{"compound": "Zn3Be2S4Se", "space_group": "I-4m2", "method": "r²SCAN0", "calculated bandgap [eV]": 4.84}